DFT results

At the PBE level, a Bi atom occupying a Si lattice site in beta-Si₃N₄ (P6₃/m) (substitution level 1/12) (remark: doubtful) shows a net spin moment of the cell of 0.499 μB and a largest spin moment on one atom of 0.095 μB.
According to PBE, a Br atom occupying a S lattice site in HfSSe (P3m1) (substitution level 1/9) (remark: doubtful) has a net spin moment of the cell of 0.000 μB and a largest spin moment on one atom of 0.000 μB.